Calculated properties

r2SCAN+rVV10 gives the reaction MoCl5 → MoCl4* + Cl* at a full inhibitor layer of bis(dimethylamino)dimethylsilane (bound by SiMe2(NMe2)2 → SiC4H12N* + C2H6N*; 1.1 per nm²), less one molecule per cell, on clean (100) surface of TiN (1.78 nm² periodic slab model) a d<sub>TS</sub>(Mo–Cl), reacting atoms of 3.46 Å and a d<sub>TS</sub>(Cl–Ti), reacting atoms of 2.49 Å. r2SCAN+rVV10 predicts that the reaction MoCl5 → MoCl4* + Cl* at a full inhibitor layer of butylphosphonic acid (bound by BuPO3H2 → PC4H10O3* + ½ H2; 5.9 per nm²), less one molecule per cell, on bare molybdenum(110) (1.54 nm² periodic slab model) (remark: an unconfirmed saddle; the inhibitors move aside, over an unknown barrier; the reference layer relaxed to a lower form) has a transition-state Mo-Cl distance of the reacting pairs, shorter of the two of 4.19 Å and a longer reacting Mo–Cl bond distance at the saddle point of 5.41 Å.